First-principles data

r2SCAN gives In-doped wurtzite AlN with In on 8.33% of cation sites (single-domain (0001) epitaxial film, -1% biaxial strain, alloy modeled by one Al44In4N48 SQS) (remark: the same calculation in r2SCAN+rVV10 missed its lab check) a piezoelectric strain coefficient d33,f of a clamped thin film, normal to the film plane of 3.08 pm/V.
r²SCAN+rVV10 predicts that wurtzite AlN with Ca on 16.7% of the cation sites and Hf on 16.7% of the cation sites ((0001) film at -1% biaxial strain, one quasi-random Al32Ca8Hf8N48 cell, single domain) (remark: this method missed its lab check) has a piezoelectric strain coefficient d33,f of a clamped thin film, normal to the film plane of 6.29 pm/V.
LDA gives wurtzite Al0.67Sc0.33N with Y on 16.7% of the cation sites ((0001) film at 0% biaxial strain, one quasi-random Al24Sc16Y8N48 cell, single domain) (remark: the same calculation in r2SCAN+rVV10 missed its lab check) a piezoelectric strain coefficient d33,f of a clamped thin film, normal to the film plane of 22.37 pm/V.
r2SCAN gives polar orthorhombic (Pca21) Hf0.5Zr0.5O2 with Ti on 6.25% of the cation sites ((001) film at +1% biaxial strain, one quasi-random Hf15Zr15Ti2O64 cell, single domain, axis 1 the long one and 3 along the polarization as counted from fluorite) (remark: not checked against measurements) a piezoelectric strain coefficient d33,f of a clamped thin film, normal to the film plane of -5.36 pm/V.